When ordered BeSn0.5Ge0.5P0.5As1.5 (No. 1) (under 1 GPa) is calculated with HSE06, the longest distance from Ge to its first shell of neighbours is 2.442 Å and the change in volume is -1.264 %.
We ran r2SCAN on CoNi7Si2Ge2 (Pm) (at 10 GPa) and found that its longest distance from Ge to its first shell of neighbours is 2.661 Å and its change in volume is -4.528 %.
When Co3Ni3GeSi5 (No. 25) is calculated with PBEsol, the longest distance from Ge to its first shell of neighbours is 2.864 Å.
We ran r2SCAN on Si2GeSn (Pmm2) (+3% biaxial strain in the (001) plane) and found that its longest distance from Ge to its first shell of neighbours is 2.624 Å and its strain normal to the (001) plane is -2.368 %.
We ran r2SCAN on TiSiGe (Amm2) (-1.5% biaxial strain in the (010) plane) and found that its longest distance from Ge to its first shell of neighbours is 3.225 Å and its strain normal to the (010) plane is 0.940 %.
We ran r2SCAN on Ti4Si3Ge (P2/m) (+4.5% uniaxial strain along [100]) and found that its longest distance from Ge to its first shell of neighbours is 3.069 Å and its mean transverse strain is -1.047 %.
We ran r2SCAN on VCoGe (Pnma) (-1% biaxial strain in the (100) plane) and found that its longest distance from Ge to its first shell of neighbours is 2.591 Å and its strain normal to the (100) plane is 1.016 %.
When the zirconium tantalum platinum germanide ZrTa3Pt2Ge4 (No. 8) ([001] axis strained uniaxially by -1%) is calculated with r2SCAN, the longest distance from Ge to its first shell of neighbours is 2.919 Å and the mean transverse strain is 0.360 %.
When the nickel iridium germanide NiIrGe2 (No. 14) ((001)-plane biaxial strain: -0.75%) is calculated with r2SCAN, the longest distance from Ge to its first shell of neighbours is 2.960 Å and the strain normal to the (001) plane is 0.646 %.
When Ge5Se7 (No. 12) ([100] axis strained uniaxially by +3%) is calculated with r2SCAN, the longest distance from Ge to its first shell of neighbours is 3.324 Å and the mean transverse strain is -0.786 %.
We ran r2SCAN on the zirconium germanide ZrGe (No. 62) ((001)-plane biaxial strain: -1.5%) and found that its longest distance from Ge to its first shell of neighbours is 3.029 Å and its strain normal to the (001) plane is 0.854 %.
When ordered Cu2HgSi0.5Ge0.5S2Se2 (No. 1) (under 4 GPa) is calculated with HSE06, the longest distance from Ge to its first shell of neighbours is 2.343 Å and the change in volume is -5.179 %.